- rutile vanadium dioxide: GGA-PBEsol average DOS within approximately ±0.2 eV of the Fermi level 0.517 states/eV per atom, spin polarization P close to the Fermi level 91.00 %, maximum atom-resolved spin moment 1.031 μB